Computed values

formula	space group	theory	highest zone-centre vibration of the computed cell [cm⁻¹]	energy of mixing from K2CdBr4 and K2CdCl4 in the C2/m structure [meV/atom]
K2CdBr3Cl	Cm	DFT-r2SCAN	217.4	4.539